Relaxed structures from a DFT study of these cases:
- Ge on Ga's site with added H near the interface of amorphous HfO2 on amorphous InGaZnO4
- Ge on Ga's site near the interface of amorphous HfO2 on amorphous InGaZnO4

They can include metastable forms and reference structures, such as a clean host or a free molecule. Learned potentials proposed many of the starting structures, and made any amorphous part.

A periodic cell (Ga19GeHHf40In20O160Zn20), relaxed in r2SCAN:
261
Lattice="11 0 0 0 11 0 0 0 26.3517" pbc="T T T"
O 7.855 1.049 0.064
O 6.041 8.399 0.11
In 1.716 9.315 0.23
O 4.372 5.711 0.44
O 5.167 0.089 0.459
Ga 0.868 4.342 0.717
O 3.428 8.268 0.668
In 9.52 2.171 0.886
O 10.374 5.602 0.894
Zn 5.228 2.025 0.998
O 0.199 7.968 1.117
O 7.609 9.779 1.537
Zn 6.968 7.514 1.607
O 7.174 5.436 1.691
In 4.827 9.572 1.818
O 0.736 10.298 1.841
In 1.869 1.047 1.901
In 9.683 9.577 1.854
O 0.739 2.849 1.984
O 1.836 5.366 1.99
Zn 7.264 0.607 2.069
O 3.647 2.155 2.192
Ga 8.987 5.515 2.236
In 3.627 6.603 2.211
O 8.779 7.461 2.307
O 6.608 2.43 2.372
Ga 0.636 6.768 2.467
O 9.259 0.843 2.62
O 9.206 3.663 2.651
O 5.344 7.755 2.793
O 3.186 10.449 2.834
Zn 2.936 3.775 2.895
Zn 6.175 4.226 2.887
O 1.969 7.829 3.121
O 5.828 10.87 3.384
O 4.495 4.875 3.468
O 10.447 5.931 3.644
Ga 1.593 9.617 3.564
Zn 4.214 0.945 3.713
In 0.088 3.845 3.795
Zn 8.112 2.476 3.864
O 10.316 9.302 3.922
O 1.204 0.634 4.082
O 7.638 6 4.54
In 9.104 7.612 4.514
In 10.17 0.388 4.581
O 1.981 3.985 4.587
In 5.76 7.206 4.771
Ga 6.82 10.392 4.828
O 3.637 6.801 4.932
O 7.278 8.667 4.973
O 6.746 3.285 5.068
O 8.139 0.713 5.19
O 10.168 2.637 5.195
O 3.722 1.737 5.396
O 2.021 9.427 5.423
In 3.638 4.795 5.553
Ga 7.236 4.837 5.908
In 1.984 0.647 6.072
Zn 5.41 2.162 6.081
Ga 2.954 7.996 6.098
O 5.947 0.094 6.31
O 5.615 5.636 6.345
O 9.906 7.521 6.465
O 10.947 10.767 6.49
O 4.723 8.47 6.658
Zn 0.361 8.818 6.75
Ga 10.602 3.056 6.942
Ga 7.736 0.987 7.058
O 0.067 4.772 7.379
O 8.311 4.917 7.41
O 1.801 7.44 7.404
Ga 4.827 10.141 7.415
O 0.975 1.938 7.603
O 3.258 4.481 7.577
Ga 9.759 6.097 7.571
O 6.45 2.217 7.723
Zn 5.538 7.014 7.745
O 3.088 10.711 7.667
O 9.157 2.185 7.777
O 8.456 10.552 7.944
Zn 1.722 5.612 8.079
In 10.355 0.391 8.44
O 7.162 7.356 8.716
O 0.562 9.523 8.834
In 7.749 3.496 8.944
O 5.605 10.357 9.034
Zn 2.003 2.311 9.146
Ga 4.183 4.548 9.245
O 4.427 6.51 9.242
Ga 2.325 10.029 9.216
O 10.28 6.623 9.314
In 7.581 9.262 9.315
Zn 5.517 1.371 9.421
O 3.926 2.663 9.556
O 6.038 4.564 9.907
O 2.382 5.359 10.101
Ga 10.913 8.275 10.056
O 3.575 8.952 10.063
O 2.12 0.478 10.267
O 10.088 0.96 10.401
O 7.043 2.129 10.377
In 6.297 6.59 10.538
H 7.306 10.647 10.47
O 9.007 3.977 10.602
Ga 3.118 7.103 10.55
O 9.309 8.914 10.639
Ga 9.607 5.702 10.79
O 1.328 2.759 10.942
O 1.4 7.864 11.078
O 6.257 8.706 11.121
Ge 4.846 9.8 11.062
O 4.971 0.545 11.248
In 8.292 0.702 11.375
Zn 0.614 0.591 11.545
In 3.35 1.838 11.537
Ga 1.693 4.405 11.64
O 8.152 6.448 11.624
Zn 6.759 3.379 11.785
O 10.993 5.229 11.913
O 4.498 6.721 11.893
O 3.497 3.896 12.135
In 9.881 3.228 12.448
In 8.67 8.466 12.617
O 0.326 9.953 12.593
O 4.214 9.421 12.71
O 7.964 2.164 12.938
Ga 4.427 5.21 12.908
Ga 1.08 8.325 12.976
O 6.179 4.562 13.149
O 8.25 10.523 13.139
O 10.826 1.564 13.201
O 2.72 1.017 13.33
O 10.427 7.482 13.402
Zn 5.509 8.194 13.407
O 2.03 6.691 13.465
O 1.205 3.921 13.574
Zn 7.775 5.814 13.704
O 7.234 7.652 13.833
O 9.399 4.609 13.986
Zn 10.27 10.746 13.961
Hf 0.241 5.71 14.141
Zn 3.283 10.31 14.157
Hf 1.481 2.123 14.454
Hf 7.521 0.954 14.684
O 4.254 5.499 14.735
O 1.884 8.862 14.742
O 5.724 2.264 15.081
O 4.715 8.219 15.242
Hf 3.001 7.125 15.284
Hf 5.684 4.235 15.41
O 0.747 0.338 15.541
O 9.056 10.902 15.509
O 7.353 5.215 15.659
O 6.147 10.834 15.726
O 8.518 2.374 15.751
O 2.94 2.633 15.827
O 1.658 5.635 15.847
O 0.176 2.833 15.915
O 10.212 6.033 15.914
O 3.439 10.708 16.058
Hf 9.191 4.294 16.198
Hf 4.56 1.275 16.513
Hf 10.105 1.203 16.635
Hf 5.817 9.046 16.735
Hf 1.309 9.73 16.72
O 7.507 8.091 16.919
O 2.401 7.854 17.136
O 10.808 8.271 17.131
O 5.399 4.282 17.341
Hf 1.786 3.373 17.447
Hf 0.599 6.416 17.455
O 10.879 4.339 17.657
O 5.066 7.396 17.861
O 10.505 10.608 17.866
O 5.858 1.468 18.042
O 8.299 4.639 17.96
Hf 9.038 8.781 18.129
Hf 6.735 6.121 18.154
O 9.335 1.998 18.334
O 3.477 2.298 18.26
O 2.279 10.263 18.334
O 5.124 9.902 18.521
O 1.034 1.944 18.559
O 2.111 5.156 18.554
O 7.974 10.425 18.592
Hf 3.548 8.499 19.003
Hf 5.216 3.219 19.155
O 8.109 7.203 19.185
Hf 9.816 3.809 19.315
O 10.582 6.125 19.32
Hf 9.645 0.439 19.664
Hf 2.553 0.849 19.66
O 5.829 5.308 19.699
O 1.658 7.776 19.679
Hf 6.302 0.243 19.752
O 9.971 8.901 19.984
O 6.841 2.512 20.165
O 4.552 1.271 20.364
Hf 1.383 5.769 20.376
O 8.621 4.805 20.548
O 0.502 0.179 20.603
O 4.26 7.595 20.647
O 2.985 9.928 20.606
O 0.436 4.025 20.704
O 9.673 2.228 20.789
O 4.16 3.831 20.788
Hf 9.254 6.724 20.905
O 8.09 0.186 20.95
Hf 0.79 9.126 21.031
O 2.262 1.999 21.361
O 5.971 9.918 21.443
Hf 4.67 5.72 21.59
Hf 7.536 3.538 21.739
O 0.161 7.023 21.751
Hf 0.377 2.241 21.875
O 7.883 7.831 21.858
O 2.546 5.935 21.988
Hf 4.168 9.223 22.248
Hf 4.116 2.331 22.314
O 6.508 5.199 22.285
Hf 7.881 9.781 22.404
O 2.069 8.689 22.598
O 10.054 9.556 22.567
O 4.015 0.221 22.832
O 6.149 2.418 22.871
O 8.956 5.656 22.87
O 5.078 7.382 23.087
O 4.142 4.285 23.21
O 8.691 2.905 23.279
O 0.6 0.814 23.448
O 0.395 3.402 23.517
Hf 1.52 6.963 23.453
Hf 7.242 6.719 23.558
O 8.5 0.117 24.02
O 7.245 8.755 24.124
O 3.245 2.116 24.286
Hf 9.676 4.426 24.355
Hf 10.384 10.42 24.371
O 3.947 9.262 24.506
O 6.105 0.301 24.559
Hf 7.287 1.995 24.586
O 0.087 6.023 24.608
O 2.942 6.335 24.703
Hf 4.106 0.238 24.862
O 5.881 5.833 24.883
O 0.596 8.63 24.88
Hf 1.189 2.064 25
Hf 3.995 4.348 25.177
O 8.474 6.334 25.274
Hf 4.571 7.416 25.316
O 8.233 3.596 25.639
O 5.559 3.056 25.724
Hf 7.252 10.022 25.792
O 10.775 0.814 25.915
O 10.738 3.35 25.922
Hf 10.139 7.276 25.87
O 9.287 9.254 25.909
O 2.255 3.684 26.012
O 2.363 0.385 26.106
Zn 6.856 4.843 26.24

A periodic cell (Ga19GeHHf40In20O160Zn20), relaxed in r2SCAN:
261
Lattice="11 0 0 0 11 0 0 0 26.3517" pbc="T T T"
O 7.874 1.055 0.065
O 6.044 8.41 0.116
In 1.726 9.323 0.225
O 4.375 5.715 0.447
O 5.187 0.094 0.465
Ga 0.874 4.346 0.716
O 3.43 8.269 0.677
In 9.539 2.166 0.883
O 10.389 5.612 0.89
Zn 5.234 2.03 0.993
O 0.208 7.974 1.121
O 7.629 9.78 1.54
Zn 6.973 7.503 1.592
O 7.18 5.433 1.681
In 4.84 9.566 1.81
O 0.742 10.302 1.845
In 1.882 1.048 1.889
In 9.695 9.564 1.852
O 0.753 2.847 1.982
O 1.84 5.365 1.999
Zn 7.267 0.607 2.053
O 3.656 2.156 2.19
Ga 8.995 5.517 2.219
In 3.634 6.602 2.215
O 8.78 7.456 2.31
O 6.616 2.426 2.367
Ga 0.644 6.773 2.468
O 9.257 0.87 2.643
O 9.224 3.672 2.627
O 5.356 7.748 2.792
O 3.2 10.449 2.823
Zn 2.943 3.774 2.891
Zn 6.185 4.219 2.872
O 1.977 7.827 3.135
O 5.841 10.861 3.377
O 4.509 4.862 3.469
O 10.456 5.935 3.645
Ga 1.613 9.621 3.559
Zn 4.229 0.941 3.699
Zn 8.15 2.46 3.834
In 0.097 3.85 3.781
O 10.323 9.292 3.923
O 1.221 0.627 4.085
O 7.654 5.98 4.544
In 9.115 7.598 4.514
In 10.19 0.377 4.577
O 1.984 3.977 4.587
In 5.779 7.169 4.757
Ga 6.84 10.368 4.806
O 3.657 6.781 4.928
O 7.284 8.642 4.989
O 6.791 3.25 5.051
O 8.169 0.661 5.21
O 10.163 2.641 5.174
O 3.736 1.739 5.383
O 2.063 9.434 5.42
In 3.643 4.771 5.553
Ga 7.259 4.801 5.9
Zn 5.441 2.147 6.029
In 2.018 0.625 6.068
Ga 2.971 7.984 6.081
O 5.958 0.079 6.282
O 5.624 5.579 6.327
O 9.893 7.514 6.482
O 10.962 10.737 6.485
O 4.74 8.43 6.673
Zn 0.372 8.792 6.755
Ga 10.601 3.057 6.917
Ga 7.739 0.959 7.052
O 0.062 4.762 7.403
O 8.325 4.873 7.409
O 1.81 7.428 7.378
Ga 4.869 10.108 7.403
O 0.979 1.93 7.56
O 3.26 4.487 7.582
Ga 9.747 6.085 7.585
O 6.455 2.207 7.696
Zn 5.523 6.941 7.727
O 3.144 10.711 7.684
O 9.174 2.157 7.755
O 8.463 10.575 8.028
Zn 1.722 5.612 8.082
In 10.396 0.383 8.424
O 7.17 7.24 8.688
O 0.576 9.503 8.817
In 7.774 3.424 8.935
O 5.761 10.334 8.968
Zn 1.987 2.324 9.102
In 7.583 9.16 9.209
Ga 2.342 10.005 9.213
Zn 5.476 1.346 9.328
Ga 4.179 4.518 9.263
O 4.484 6.443 9.271
O 10.266 6.638 9.328
O 3.917 2.645 9.508
O 6.071 4.452 9.969
O 3.642 8.911 9.978
O 2.369 5.383 10.088
Ga 10.899 8.302 10.073
O 2.065 0.469 10.225
O 7.074 1.922 10.31
O 10.054 0.913 10.379
In 6.326 6.534 10.542
O 8.964 3.937 10.612
Ga 3.127 7.094 10.559
O 9.253 8.984 10.571
Ga 9.615 5.653 10.773
O 1.333 2.777 10.886
O 6.385 8.813 11.029
Ge 4.866 9.756 11.037
O 4.869 0.498 11.072
O 1.422 7.91 11.056
In 8.287 0.644 11.365
Zn 0.602 0.558 11.526
In 3.321 1.858 11.479
Ga 1.694 4.404 11.641
O 8.172 6.44 11.584
Zn 6.79 3.33 11.728
O 10.985 5.182 11.897
O 4.562 6.729 11.876
O 3.516 3.934 12.055
In 9.878 3.204 12.485
O 0.261 9.905 12.533
In 8.673 8.414 12.575
O 4.199 9.351 12.642
O 7.975 2.152 12.877
Ga 4.452 5.203 12.902
Ga 1.096 8.333 12.999
O 8.192 10.447 12.998
O 6.186 4.518 13.136
O 10.851 1.527 13.156
O 2.783 1.093 13.295
O 10.427 7.439 13.328
O 2.056 6.671 13.408
Zn 5.481 8.155 13.439
H 5.677 0.396 13.549
O 1.203 3.882 13.573
Zn 7.763 5.774 13.707
O 7.217 7.611 13.778
Zn 10.24 10.723 13.908
O 9.402 4.608 13.98
Zn 4.128 10.791 14.011
Hf 0.262 5.701 14.129
Hf 1.488 2.063 14.473
Hf 7.343 0.928 14.64
O 4.26 5.527 14.713
O 1.712 8.734 14.816
O 5.669 2.306 15.211
Hf 2.985 7.172 15.276
O 4.734 8.236 15.266
Hf 5.672 4.273 15.448
O 8.973 10.89 15.364
O 0.69 0.32 15.505
O 8.436 2.379 15.696
O 7.358 5.223 15.657
O 1.669 5.658 15.825
O 2.885 2.622 15.869
O 0.112 2.8 15.904
O 10.218 6.02 15.892
O 3.52 10.763 15.894
O 6.222 10.876 15.967
Hf 9.186 4.266 16.186
Hf 9.994 1.173 16.54
Hf 4.542 1.294 16.611
Hf 1.294 9.721 16.668
Hf 5.823 9.046 16.784
O 7.506 8.064 16.938
O 10.803 8.272 17.15
O 2.421 7.863 17.159
O 5.398 4.35 17.38
Hf 0.596 6.417 17.432
Hf 1.758 3.367 17.475
O 10.88 4.348 17.639
O 10.47 10.622 17.814
O 5.073 7.421 17.918
O 8.303 4.647 17.954
O 5.881 1.52 18.121
Hf 9.038 8.779 18.144
Hf 6.737 6.133 18.171
O 9.335 2.013 18.278
O 3.482 2.314 18.286
O 2.324 10.329 18.254
O 5.107 9.942 18.549
O 2.104 5.162 18.551
O 7.972 10.425 18.596
O 1.033 2.001 18.665
Hf 3.531 8.528 19.006
Hf 5.226 3.255 19.19
O 8.111 7.212 19.209
Hf 9.818 3.814 19.298
O 10.586 6.136 19.31
Hf 9.656 0.463 19.622
Hf 2.552 0.858 19.677
O 5.834 5.337 19.735
O 1.655 7.802 19.692
Hf 6.31 0.271 19.769
O 9.974 8.909 19.986
O 6.843 2.558 20.216
O 4.554 1.293 20.401
Hf 1.382 5.786 20.367
O 8.626 4.816 20.533
O 0.5 0.18 20.592
O 2.964 9.949 20.6
O 9.686 2.237 20.749
O 0.422 4.057 20.726
O 4.253 7.629 20.665
O 4.144 3.857 20.802
O 8.113 0.195 20.942
Hf 9.26 6.725 20.901
Hf 0.779 9.141 21.046
O 2.262 2.009 21.389
O 5.981 9.934 21.466
Hf 4.666 5.748 21.595
Hf 7.553 3.589 21.767
O 0.157 7.03 21.758
Hf 0.373 2.261 21.865
O 7.905 7.838 21.875
O 2.546 5.95 21.985
Hf 4.121 2.349 22.321
O 6.499 5.228 22.303
Hf 4.168 9.234 22.25
Hf 7.892 9.793 22.397
O 2.074 8.701 22.605
O 10.072 9.561 22.573
O 4.016 0.232 22.841
O 6.16 2.45 22.899
O 8.939 5.625 22.868
O 5.076 7.403 23.1
O 4.142 4.303 23.219
O 8.73 2.888 23.266
O 0.599 0.827 23.446
Hf 1.527 6.97 23.447
O 0.412 3.412 23.52
Hf 7.247 6.734 23.57
O 8.511 0.125 24.019
O 7.251 8.772 24.127
O 3.259 2.13 24.301
Hf 9.692 4.424 24.349
Hf 10.396 10.428 24.37
O 3.947 9.274 24.518
O 6.117 0.31 24.563
Hf 7.314 1.993 24.571
O 0.09 6.03 24.599
O 2.942 6.345 24.711
Hf 4.12 0.249 24.864
O 5.886 5.851 24.893
O 0.606 8.638 24.883
Hf 1.199 2.073 24.993
Hf 3.997 4.354 25.181
O 8.484 6.361 25.272
Hf 4.57 7.424 25.317
O 8.237 3.607 25.615
O 5.566 3.077 25.739
Hf 7.263 10.028 25.791
O 10.794 0.817 25.921
O 10.744 3.352 25.924
Hf 10.153 7.284 25.863
O 9.298 9.262 25.91
O 2.258 3.691 26.015
O 2.377 0.389 26.111
Zn 6.842 4.823 26.236

A periodic cell (Ga19GeHHf40In20O160Zn20), relaxed in r2SCAN:
261
Lattice="11 0 0 0 11 0 0 0 26.3517" pbc="T T T"
O 7.897 1.05 0.044
O 6.068 8.413 0.088
In 1.733 9.343 0.221
O 4.379 5.733 0.445
O 5.194 0.104 0.466
Ga 0.88 4.361 0.724
O 3.44 8.287 0.678
In 9.543 2.176 0.893
O 10.395 5.627 0.886
Zn 5.244 2.042 1.004
O 0.215 7.994 1.114
O 7.638 9.785 1.525
Zn 6.993 7.523 1.586
O 7.193 5.446 1.685
In 4.845 9.582 1.814
O 0.757 10.317 1.844
In 1.894 1.06 1.916
In 9.707 9.592 1.853
Zn 7.281 0.613 2.043
O 0.774 2.865 1.993
O 1.851 5.388 1.993
O 3.674 2.161 2.204
Ga 9.006 5.528 2.225
In 3.644 6.616 2.226
O 6.656 2.441 2.345
O 8.799 7.472 2.304
Ga 0.651 6.79 2.462
O 9.277 0.858 2.63
O 9.239 3.678 2.637
O 5.373 7.765 2.78
O 3.209 10.455 2.838
Zn 2.95 3.787 2.883
Zn 6.207 4.224 2.886
O 1.981 7.843 3.135
O 5.853 10.881 3.362
O 4.522 4.872 3.456
O 10.467 5.947 3.64
Ga 1.615 9.631 3.574
Zn 4.232 0.942 3.722
Zn 8.16 2.464 3.849
In 0.109 3.864 3.798
O 10.348 9.306 3.921
O 1.235 0.632 4.099
O 7.674 5.995 4.538
In 9.136 7.614 4.51
In 10.204 0.387 4.592
O 2.002 3.999 4.579
In 5.801 7.194 4.751
Ga 6.858 10.39 4.789
O 3.677 6.803 4.91
O 6.78 3.274 5.038
O 7.306 8.666 4.967
O 8.178 0.69 5.196
O 10.172 2.637 5.176
O 3.735 1.741 5.399
O 2.075 9.44 5.436
In 3.666 4.791 5.539
Ga 7.27 4.816 5.896
Zn 5.442 2.165 6.041
In 2.025 0.628 6.1
Ga 2.994 7.99 6.085
O 5.964 0.107 6.249
O 5.643 5.61 6.315
O 9.92 7.518 6.47
O 10.979 10.752 6.497
O 4.763 8.452 6.658
Zn 0.398 8.802 6.757
Ga 10.595 3.037 6.929
Ga 7.737 0.953 7.059
O 0.085 4.752 7.342
O 8.333 4.877 7.404
O 1.831 7.408 7.369
Ga 4.904 10.128 7.396
Ga 9.774 6.069 7.547
O 0.975 1.93 7.596
O 3.29 4.462 7.559
O 6.456 2.21 7.708
Zn 5.558 6.968 7.72
O 3.178 10.72 7.715
O 9.165 2.152 7.768
Zn 1.741 5.582 8.046
O 8.494 10.54 7.963
In 10.388 0.375 8.456
O 7.168 7.275 8.722
O 0.632 9.508 8.806
O 5.829 10.387 8.921
In 7.754 3.429 8.953
Zn 1.97 2.337 9.147
Ga 4.191 4.525 9.247
O 4.465 6.471 9.215
In 7.596 9.201 9.226
Zn 5.426 1.344 9.342
O 10.316 6.595 9.282
Ga 2.388 10.043 9.26
O 3.891 2.662 9.566
O 6.061 4.492 9.954
Ga 10.939 8.26 9.998
O 2.395 5.345 10.064
O 3.65 8.948 10.102
O 1.997 0.499 10.24
O 9.93 0.86 10.406
O 6.987 1.969 10.364
O 9.038 3.928 10.544
Ga 3.142 7.079 10.509
O 9.301 8.905 10.522
In 6.314 6.566 10.555
Ga 9.635 5.648 10.735
O 1.29 2.789 10.935
O 4.742 0.461 11.034
O 1.428 7.851 11.024
O 6.405 8.87 11.072
Ge 4.864 9.744 11.204
Zn 0.504 0.537 11.514
In 8.142 0.675 11.459
In 3.272 1.845 11.553
Ga 1.703 4.427 11.634
O 8.188 6.411 11.574
Zn 6.739 3.322 11.786
O 4.534 6.723 11.814
O 0.006 5.221 11.894
O 3.484 3.927 12.144
In 9.922 3.226 12.445
In 8.743 8.377 12.524
O 0.358 9.907 12.566
O 4.317 9.375 12.848
O 8.061 2.249 12.9
Ga 4.433 5.258 12.9
Ga 1.125 8.296 12.945
H 6.205 0.606 13.049
O 8.39 10.389 12.996
O 6.165 4.548 13.144
O 10.842 1.527 13.166
O 2.724 1.039 13.368
O 2.088 6.684 13.435
O 10.476 7.455 13.376
O 1.177 3.887 13.599
Zn 7.782 5.761 13.696
O 7.32 7.615 13.79
Zn 5.677 8.392 13.773
Zn 10.212 10.713 13.908
O 9.43 4.628 13.981
Hf 0.278 5.707 14.149
Zn 3.289 10.349 14.195
Hf 1.414 2.083 14.49
Hf 7.271 0.975 14.618
O 4.299 5.579 14.726
O 1.915 8.864 14.725
O 5.596 2.299 15.168
Hf 3.051 7.193 15.302
Hf 5.672 4.269 15.437
O 8.837 10.909 15.386
O 0.57 0.295 15.502
O 4.77 8.293 15.473
O 7.362 5.204 15.65
O 8.377 2.425 15.713
O 1.691 5.704 15.829
O 5.993 10.849 15.788
O 2.836 2.623 15.892
O 0.06 2.789 15.937
O 10.237 6.015 15.915
O 3.213 10.794 16.088
Hf 9.185 4.277 16.177
Hf 9.883 1.172 16.527
Hf 4.48 1.256 16.58
Hf 1.295 9.759 16.7
O 7.548 7.849 16.917
Hf 6.002 9.132 17.007
O 10.81 8.268 17.113
O 2.421 7.881 17.162
O 5.392 4.387 17.371
Hf 0.61 6.424 17.438
Hf 1.73 3.33 17.514
O 10.878 4.342 17.677
O 10.307 10.602 17.788
O 8.309 4.626 17.966
O 5.159 7.531 18.049
O 5.866 1.552 18.053
Hf 9.019 8.714 18.116
Hf 6.781 6.128 18.154
O 9.281 1.952 18.315
O 3.453 2.294 18.304
O 7.529 10.1 18.307
O 2.106 10.279 18.401
O 4.892 10.093 18.525
O 2.111 5.141 18.56
O 0.979 1.962 18.709
Hf 3.521 8.542 19.03
Hf 5.222 3.274 19.174
Hf 9.8 3.74 19.292
O 10.597 6.19 19.32
O 8.146 7.189 19.253
Hf 6.287 0.294 19.701
Hf 9.838 0.418 19.654
Hf 2.575 0.846 19.716
O 5.845 5.33 19.736
O 1.673 7.783 19.713
O 10.002 9.096 19.915
O 6.838 2.546 20.199
O 4.569 1.304 20.402
Hf 1.383 5.776 20.366
O 8.643 4.762 20.542
O 2.993 9.946 20.636
O 8.145 0.08 20.701
O 0.589 0.204 20.68
O 0.395 4.066 20.727
O 4.261 7.643 20.692
O 9.727 2.179 20.779
O 4.158 3.865 20.801
Hf 9.267 6.651 20.936
Hf 0.812 9.132 21.05
O 2.286 2.047 21.388
O 6.001 9.972 21.452
Hf 4.675 5.758 21.586
Hf 7.517 3.591 21.768
O 0.155 7.06 21.757
Hf 0.401 2.285 21.892
O 7.941 7.844 21.861
O 2.544 5.946 21.984
Hf 4.131 2.362 22.329
O 6.509 5.251 22.301
Hf 4.196 9.246 22.269
Hf 7.917 9.801 22.33
O 10.098 9.594 22.538
O 2.096 8.699 22.615
O 4.027 0.248 22.849
O 6.164 2.447 22.899
O 8.948 5.642 22.871
O 5.103 7.421 23.113
O 4.159 4.315 23.219
O 8.721 2.923 23.259
Hf 1.536 6.973 23.45
O 0.625 0.847 23.461
O 0.417 3.434 23.541
Hf 7.25 6.763 23.576
O 8.521 0.163 23.947
O 7.284 8.808 24.081
O 3.271 2.149 24.308
Hf 9.696 4.437 24.361
Hf 10.395 10.45 24.353
O 3.96 9.289 24.527
O 6.126 0.325 24.568
Hf 7.328 2 24.574
O 0.092 6.045 24.599
O 2.951 6.35 24.705
Hf 4.13 0.266 24.873
O 5.897 5.858 24.896
O 0.609 8.655 24.875
Hf 1.209 2.08 25.018
Hf 4.006 4.361 25.182
O 8.488 6.381 25.268
Hf 4.573 7.429 25.328
O 8.246 3.614 25.624
O 5.575 3.086 25.744
Hf 7.269 10.032 25.774
O 10.793 0.821 25.916
O 10.749 3.359 25.937
Hf 10.158 7.306 25.861
O 9.301 9.284 25.884
O 2.266 3.707 26.021
O 2.385 0.413 26.118
Zn 6.847 4.83 26.245
